Simulation summary

- underdense amorphous InGaZnO₄ of density 5.53 g/cm³, O atom (neighbours Zn at 2.02 Å (which has 3 O), In at 2.14 Å (5 O), In at 2.26 Å (5 O), In at 2.30 Å (6 O); 2.39 Å from the defect) at an O vacancy holding one H (charge +1; as H on metal; the missing O was bonded to 1 In and 2 Zn; nearest metals Zn at 1.5 Å, Zn at 1.6 Å, In at 2.5 Å, Ga at 2.9 Å and Zn at 3.4 Å): r²SCAN ΔSCF (remark: not checked against measurements; a learned potential made the glass; without the cell's charged background, about 0.2 eV higher per unit of positive charge) O 1s core-level shift (CLS) from the mean O binding energy in the pristine film -0.26 eV
- SiOCH, modeled as methylated amorphous SiO₂ with 2.8 Si-CH₃ and 1.4 OH per nm², reaction [C4H12NSi]* + Ru(tmm)(CO)3 → [C4H12NSi]Ru(tmm)(CO)2* + CO (Ru(tmm)(CO)3 = tricarbonyl(trimethylenemethane)ruthenium) at a full inhibitor layer of bis(dimethylamino)dimethylsilane (bound by SiMe2(NMe2)2 + H* → SiC4H12N* + C2H7N; 0.7 per nm²), A = 1.45 nm² per cell: optB88-vdW//r²SCAN+rVV10 (remark: not checked against measurements; an unconfirmed saddle; one patch of a glass that a learned potential made; the slab may have a lower form) transition-state energy referenced to the reactants at infinite separation 1.18 eV, Ea from the adsorbed state 1.98 eV
- amorphous HfO₂ with 6.7×10¹⁴ OH/cm², reaction Ru(tmm)(CO)3 → Ru(tmm)(CO)2* + CO (Ru(tmm)(CO)3 = tricarbonyl(trimethylenemethane)ruthenium) at a full inhibitor layer of bis(dimethylamino)dimethylsilane (bound by SiMe2(NMe2)2 + H* → SiC4H12N* + C2H7N; 1.7 per nm²), 1.19 nm² slab cell, gas phase at 10 Pa: transition-state theory on r²SCAN+rVV10 (remark: not checked against measurements; one patch of a glass that a learned potential made; with estimated vibrations) Arrhenius activation energy of the reaction from the adsorbed state at 250 °C 2.00 eV, log10(A / s⁻¹) for the reaction from the adsorbed state at 250 °C 13.2, log10(k/s⁻¹) from the adsorbed state at 250 °C -6.0, log kb (base 10, backward reaction, s⁻¹) at 250 °C 11.5, Ea,des of the gaseous product at 250 °C (Arrhenius) 0.14 eV, log10(A_des / s⁻¹) for the gaseous product at 250 °C 13.9